First-principles data

According to SevenNet-l3i5 (machine-learned potential), CaPbC4N4S4 [C2] has a lowest Γ-point phonon frequency excluding acoustic modes (imaginary reported as negative) of 36.72 cm-1. According to HSE06+BSE, ordered Mg0.5Zn0.5S [R3m] (on the lattice of MgZnSe2) has a refractive index n at 589 nm with electron-hole interaction of 2.533. At the LDA level, SrHOI [P63mc] shows an effective mass of electrons of 0.31 mₑ. According to HISS, Y3SeS2 [P-3m1] has an average DOS within approximately ±0.2 eV of the Fermi level of 0.413 states/eV per atom. At the r²SCAN level, Li3H3I2ClBr3 [Cm] shows a ΔE_f of -1.01 eV atom⁻¹. At the r²SCAN level, HZnOF [Pnma] (+1.5% shear strain between [100] and [010]) shows a lowest Γ-point phonon frequency excluding acoustic modes (imaginary reported as negative) of 71.12 cm-1. At the AM05 level, AlAuRuMn [F-43m] shows an average DOS within approximately ±0.2 eV of the Fermi level of 0.541 states/eV per atom, a Fermi velocity averaged over the Fermi surface of 4.174 10⁵ m/s, a spin polarization ratio near the Fermi energy of -26.09 % and a largest on-site spin moment of 3.509 μB. At the LDA level, Cu3AsTe2Se2 [C2] shows an average DOS within approximately ±0.2 eV of the Fermi level of 0.363 states/eV per atom.